crystal; symmetry; system; functional; remark; result
In2Al2PSb3; P-4m2, #115; neutral Sb_P, 32-atom simulation cell; HSE06 hybrid DFT; -; "calculated largest spacing between adjacent energy levels near the Fermi level 1.140 eV; calculated energy separation between the highest filled and lowest empty states 1.140 eV"
W3Mo; C2/m; -; HSE03; -; density of states within about 0.4 eV of the Fermi energy 0.396 states/eV per atom
Cs2AlF5; P4/mmm, #123; -; HSE06 hybrid DFT; -; "Hill-averaged shear modulus G_H 14.94 GPa; polycrystalline Young's modulus (Hill) 37.69 GPa; elastic tensor component C11 47.34 GPa; elastic tensor component C12 5.58 GPa; elastic tensor component C13 16.75 GPa; elastic tensor component C33 74.87 GPa"
Al5P2As3; C2, #5; (100) facet, t_film = 17.7 Å; HSE06 hybrid DFT; -; "mean distance to the closest neighbouring atom 2.360 Å; slab thickness between the outermost nuclei 17.20 Å; shortest interatomic contact 2.198 Å"
Mg2Rh6C; Fm-3m, #225; (111) facet, t_film = 18.1 Å; vdW-DF2; -; work function Φ 5.01 eV
In4Ga4As3Sb5; P1, #1; P_As (site 2 of 2), 1 in every 6 substituted; DFT-LDA; -; substitution energy -0.01 eV
YZr2N3; P-3m1, #164; -; PET-MAD-S 1.6 (machine-learned potential); -; "elastic tensor component C44 161.6 GPa; Poisson's ratio from the Hill-averaged bulk and shear moduli 0.207; longitudinal wave speed c_L in a polycrystal 7.554 km/s; S-wave velocity of the polycrystalline material 4.589 km/s; Θ_D (elastic) 644.7 K"
Zr4CuN2; P21/m; Hf substituting for Zr (16-fold site), 1 in 16; HISS; -; density of states within about 0.4 eV of the Fermi energy 0.297 states/eV per atom
Ag3Ga2AlSe6; I-4; Ge substituting for Ga (site 2 of 3), 1 in 4; HSE06 hybrid DFT; doubtful: a missing or small moment may come from starting with too little spin, or none; "calculated largest spacing between adjacent energy levels near the Fermi level 0.924 eV; calculated energy separation between the highest filled and lowest empty states 0.000 eV; net spin magnetization integrated over the cell 0.000 Bohr magnetons; largest local spin magnetic moment μ_spin 0.000 Bohr magnetons"
TaRhP; Pnma; (001) surface, 10.7 Å film; r2SCAN+D3(BJ)-ATM; -; work function Φ 4.35 eV
FeNb2S6; -; 2D sheet; r2SCAN meta-GGA; -; work function Φ 5.60 eV
YGaAl2N4; Pm, #6; -; r2SCAN+D3(BJ)-ATM; -; "calculated largest spacing between adjacent energy levels near the Fermi level 2.606 eV; calculated energy separation between the highest filled and lowest empty states 2.606 eV"
La2Cu3Al; P63/mmc, #194; (10-10) facet, t_film = 9.6 Å; vdW-DF2; -; density of states within about 0.2 eV of the Fermi energy 0.788 states/eV per atom
MgPd2Ag; P4/mmm; Au substituting for Pd, 1 in 16; BEEF-vdW; doubtful: the average over energy may be far from the value at the Fermi level itself, and can even change the other way; density of states within about 0.4 eV of the Fermi energy 0.300 states/eV per atom
InGaTe3; C2, #5; (100) facet, t_film = 12.8 Å; WC; doubtful: the gap is so narrow that the bands may be crossed or inverted; calculated smallest valence-to-conduction band gap at the same k-point 0.021 eV
VCo4Ga3; I4/mmm, #139; (100) facet, t_film = 6.0 Å; r2SCAN meta-GGA; doubtful; specific surface energy 1.95 J/m^2
Ga2Al; P4/mmm; -; LDA (VWN); -; "density of states within about 0.2 eV of the Fermi energy 0.427 states/eV per atom; mean Fermi velocity ⟨v_F⟩ 10.80 10⁵ m/s"
WAs2; C2/m; Ru substituting for W, 1 in 12; PET-MAD-S 1.6 (machine-learned potential); -; substitution energy -0.04 eV
HfSi6C7; Imm2, #44; -; evGW@r2SCAN; -; calculated E_gap 1.60 eV
CaPdAgZn; R3m, #160; -; r2SCAN meta-GGA; -; enthalpy of formation -0.42 eV atom⁻¹
Sr6Rh2Ag; P-31m, #162; -; HSE06 hybrid DFT; -; density of states within about 0.4 eV of the Fermi energy 0.480 states/eV per atom
BaCo2N2; I4/mcm, #140; (101) facet, t_film = 5.0 Å; PET-OMat-S (machine-learned potential); -; specific surface energy 0.80 J/m^2
InNiO3; R3c, #161; -; EV93; -; magnetization M 0.20 μB/atom
Ti2TaAl9; Fmmm, #69; neutral V_Al (site 2 of 4), 36-atom cell, chemical potentials of the pure elements; DFT (PBEsol); -; formation energy 2.76 eV